A neutral Ti vacancy in Ti4MnSe8 (I-4m2) (26-atom cell) was studied in PBEsol+DMFT, where its largest long-lived d-shell local moment in the paramagnetic state equals 4.300 μ_B and its max. d-shell μ_inst equals 4.367 μ_B.
Within r²SCAN, a 2D sheet of RhMnCl6 (#5) (2-layer) is found to have a net spin moment of 0.50 μB per atom.